Computed values

According to HSE06 hybrid DFT, the point defect Mgᵢ in ZnTe [F4̄3m, #216] has a nearest-neighbour distance dNN of Mg (neighbour: Zn), charge +2 of 2.82 Å.